Calculated properties

a shorted capacitor of polar (Pca21) Hf0.5Zr0.5O2 (001) between Ta-ended TaN(111) electrodes, 8 cation planes thick, ordered alloy, rock-salt TaN strained to fit the film, abrupt single-domain model, polarization counted from cubic fluorite, with 1/2 O removed and 1/2 N added for each outermost cation at its top interface, at the bottom electrode
functional: PBEsol on r²SCAN+rVV10 geometries
remark: the same calculation in r2SCAN+rVV10 missed its lab check; an electrode reconstructed; a band edge is near the Fermi level in r2SCAN+rVV10, so carriers may spill into the film; electrons in the film probably pin an interface's barrier; includes any change in the interface's bonding
Φ_n(P away from electrode) − Φ_n(P toward electrode): -0.83 eV

amorphous SiO2 with a surface OH density of 4.1 nm⁻², C atom (in C4H12N2Zr; bonded to 3 H and N; one of 4 alike) of the adsorbed product of the step O-H* + O-Zr(NMe2)3* → (O)2Zr(NMe2)2* + HNMe2 (earlier: Zr(NMe2)4 binds at O-H and loses NMe2 as HNMe2), at a coverage of 0.69/nm²
functional: r²SCAN ΔSCF on r²SCAN+rVV10 geometries
remark: not checked against measurements; one small patch, and a learned potential made the glass; the surface is metastable, as it has a lower form; the product may have lower forms
ΔBE C 1s vs. isolated Zr(NMe2)4 molecule (C bonded to 3 H and N, 8-atom average): 0.28 eV
initial-state part of the C 1s shift (relative to C bonded to 3 H and N in gaseous Zr(NMe2)4, a mean over 8 such atoms): 0.69 eV
final-state (screening) component of the C 1s core-level shift relative to C bonded to 3 H and one N neighbour in gaseous tetrakis(dimethylamido)zirconium, averaged over 8 such atoms: -0.41 eV

4H-SiC (P6_3mc, no. 186), substitutional Ti impurity at the Si site next to the N interstitial, lowest-energy structure taken separately for each charge
functional: HSE06
remark: not checked against measurements
relaxation volume in charge state 0: 14.7 Å3
rate of change of formation energy with (001) in-plane biaxial tensile strain at charge 0: -530 meV/%
strain sensitivity of the defect formation energy under [100] uniaxial tensile stress, signed minimum over orientations (q = 0): -266 meV/%
strain sensitivity of the defect formation energy under [100] uniaxial tensile stress, signed maximum over orientations (q = 0): -97 meV/%

initially bare Mo(110), then modified (added N: 14.3 per nm²), recoil ejection of N from the surface, kick along the outward normal to the N atom, which has 2 N-Mo bonds to the surface and is outermost, 0.84 nm² cell at 0 K, one trajectory after a recoil of 8.372 eV
functional: r²SCAN molecular dynamics
N height change z(5.23 fs) − z(0): 0.53 angstrom
N height change z(11.66 fs) − z(0): 1.06 angstrom
N height change z(19.66 fs) − z(0): 1.58 angstrom
N height change z(29.15 fs) − z(0): 2.07 angstrom
N height change z(39.94 fs) − z(0): 2.54 angstrom
N height change z(53.88 fs) − z(0): 3.05 angstrom

a-Ga2O3, reaction Ga-O + H2S → Ga-SH + H-O of one molecule with one Ga-O bond, scission of a representative 1.85 Å bond, with 5 O around the attacked gallium and 2 Ga subtending 126° at the leaving oxygen
functional: r²SCAN on r²SCAN+rVV10 geometries
remark: the same calculation in r2SCAN+rVV10 missed its lab check on reaction energies; a learned potential made the glass; other bonds change too; the search is unsure in glasses with a metal; the attacked bond doesn't fully break
ΔE_r with respect to the isolated gas molecule and the empty glass host (exothermic if < 0): 1.14 eV

Al3Sc (Pm-3m), L12 structure, in shear on (001) along [110], other stresses relaxed
functional: PBEsol
remark: not checked against measurements; in r2SCAN an instability sets in before the peak
critical engineering shear strain at the stress peak: 28 %

single Zr_Ru defect on a site 2.3 Å under the stepped (10-15) surface of Ru
functional: rev-vdW-DF2
perpendicular height of zirconium measured from the outermost atoms of the clean surface: -2.23 angstrom
distance of Zr from the ideal lattice position: 0.07 angstrom
d_min(Zr–Ru): 2.59 angstrom
Bader net atomic charge Q(Zr): 1.44 e
largest shift in a host atom's position: 0.16 angstrom

gallium phosphide (GaP), substitutional Tc impurity at the Ga site, lowest-energy structure taken separately for each charge
functional: HSE06
remark: not checked against measurements
algebraically smallest eigenvalue of P_ij, the elastic dipole tensor, in the -1 charge state with E_F at the valence-band edge (positive if the crystal expands): -3.0 eV
second-largest principal value of the elastic dipole tensor P_ij at q = -1 with the Fermi level at the valence band edge (positive sign for expansion): -3.0 eV
P_1 in the -1 charge state for E_F = E_v (elastic dipole principal values ordered P_1 ≥ P_2 ≥ P_3, positive for dilatation of the crystal): 1.8 eV

rutile TiO2 (P42/mnm), Tc on Ti's site, charge +1, spin 1, about C2 symmetry, nucleus: O with 1 Tc at 1.85 Å and 2 Ti at 2.08 Å, 1.85 Å from the atom with the most spin
functional: r²SCAN on HSE06 geometries
¹⁷O quadrupolar coupling constant C_Q: 2.33 MHz
spin density integrated over the atom's Voronoi cell: 0.060 electrons

α-Al2O3 (R-3c), Ca on Al's site next to Hf on Al's site, charge -2, atom: Ca with 7 O at 2.08 to 2.48 Å, part of the defect
functional: r2SCAN
ground-state Bader charge of Ca: 1.49 e

amorphous InGaZnO4 with a surface OH density of 6.9 nm⁻², surface O atom (bonded to Zn and Ga, and to Ta of the adsorbate; 0.6 Å below the adsorbate-free surface's top heavy atom) beside the adsorbed product of the step O-Ta(NMe2)4* + H2O → O-Ta(NMe2)3(OH)* + HNMe2 (earlier: Ta(NMe2)5 binds at O-H and loses NMe2 as HNMe2), at a coverage of 0.86/nm²
functional: r²SCAN on r²SCAN+rVV10 geometries
remark: one small patch, and a learned potential made the glass; the surface is metastable, as it has a lower form; the product may have lower forms
ground-state Bader charge of O: -1.26 e
final-state partial charge on O from Bader analysis, including the charge of the core hole: -0.79 e

AlN(10-10) slab with a single H adsorbed on every top-layer N and a single OH on every top-layer Al, band of the bend of OH bonded to Al (mixed with the Al-O stretch of OH bonded to Al; 4 modes per cell) at the reacting site before the step O-H* + MoO2Cl2 → O-MoO2Cl* + HCl, cell area 0.9 nm²
functional: PBEsol
remark: not checked against measurements; rough, from few k-points
sum of the two in-plane components of the infrared intensity per cell: 470 km/mol

AbC AcB-stacked ZrSSe on SnS2, with ZrSSe ordered S-Zr-Se from the bottom, stacking sequence read from the bottom up, capital letters denote anions, lattice-matched by strain
functional: optB86b-vdW
remark: not checked against measurements
VBM relative to the vacuum level above: -5.920 eV
conduction band edge with respect to the vacuum level above the slab: -5.504 eV

monoclinic HfO2 (P21/c), N on O's site next to Zr on Hf's site, charge 0, spin 1/2, on the O site with 3 Hf at a mean 2.08 Å, about C1 symmetry, nucleus: O with 3 Hf at 2.05 to 2.13 Å, 2.79 Å from the atom with the most spin
functional: r²SCAN on HSE06 geometries
remark: this charge is never the stable one; in a test radical the isotropic part was over 25% off the all-electron value
a_iso(¹⁷O): -8.95 MHz
anisotropic ¹⁷O hyperfine coupling constant b (A∥ = a + 2b): -5.46 MHz

the gas-phase ligand exchange CuI + BCl3 → CuCl + BCl2I
functional: collision-limit rate theory on ωB97M-V//ωB97X-D3(BJ)
remark: not checked against measurements; no saddle was found, and the real rate may be far lower
log10 of an upper limit on the rate constant (cm³ molecule⁻¹ s⁻¹) at 100 °C in the high-pressure limit: -19.0
log10 of an upper limit on the rate constant (cm³ molecule⁻¹ s⁻¹) at 200 °C in the high-pressure limit: -16.8
log10 of an upper limit on the rate constant (cm³ molecule⁻¹ s⁻¹) at 300 °C in the high-pressure limit: -15.4
log10 of an upper limit on the rate constant (cm³ molecule⁻¹ s⁻¹) at 400 °C in the high-pressure limit: -14.4

rhodium (111) surface, bare before adsorption, with 1.3 × 10¹⁴ F atoms/cm² adsorbed, reaction F(g) → F(surface), 0.75 nm² surface cell
functional: r²SCAN+rVV10
remark: this method missed its lab check; its electronic state is in doubt; r2SCAN+rVV10's magnetism here may be an artefact
average reaction energy from zero to this coverage: -3.72 eV